Simulation summary

With PBEsol, we obtain for ZnHg5Te6 (space group I222, No. 23) a volume of 29.6 Å³ per atom. With PBEsol+DMFT, we obtain for TiNb2Mn3 (space group P4/mmm, No. 123) (-0.5% [100] uniaxial strain) a largest lasting moment of a d shell in the paramagnet of 0.224 μB, a largest instantaneous moment of a d shell of 1.882 μB and a mass enhancement of the quasiparticles of 1.348.